## Al1 Ca2 Cr1 F10 [P-1], at 3 GPa
PBEsol+DMFT results
largest long-lived d-shell local moment in the paramagnetic state: 2.932 μ_B
maximum instantaneous local moment of a d shell: 3.014 μ_B

## Cs2 I6 Nb1 [Fm-3m], under biaxial strain of -2.4% in the (110) plane
PBEsol results
remark: doubtful: a missing or small moment may come from starting with too little spin, or none
density of electronic states g(E) within roughly 0.2 eV on either side of the Fermi level: 0.922 states/eV per atom

## NiSeO3 (nickel(II) selenite) [Pnma], -4.5% biaxial strain in (001), no Poisson relaxation
PBEsol+DMFT results
remark: not the ground state
largest long-lived d-shell local moment in the paramagnetic state: 1.870 μ_B
maximum instantaneous local moment of a d shell: 1.907 μ_B

## CsKGe2P2 [P3m1]
PET-OMat-S (machine-learned potential) results
remark: without LO-TO splitting
maximum zone-center phonon frequency (no LO-TO splitting): 338 cm⁻¹